DFT results

## tetragonal zinc silicate (Zn2SiO4) (space group I-42m), at 12 GPa
r²SCAN results
lattice constant a: 4.593 Å
lattice constant c: 7.465 Å
density: 4.700 g/cm³
mean distance to the nearest neighbour: 1.703 Å
shortest distance from Si to its first shell of neighbours: 1.616 Å
longest distance from Si to its first shell of neighbours: 1.616 Å
expt.: Zn2SiO4 (willemite, R-3) at ambient pressure: density = 4 g/cm³ (specific gravity)

## L12 PtFe3
r²SCAN results
lattice constant a: 3.746 Å
density: 11.46 g/cm³
mean distance to the nearest neighbour: 2.649 Å
mean distance from Fe to its 12 nearest neighbours: 2.649 Å
expt.: a = 3.73 Å (L1_2 cubic)